[rev-vdW-DF2] AlMe2(OiPr) adsorbed on bare Co(0001), non-dissociative adsorption, θ = 0.68 nm⁻² (remark: at best metastable, as a reacted form is lower in r2SCAN+rVV10): shortest interfacial O-Co bond, adsorbate O to substrate Co = 1.99 Å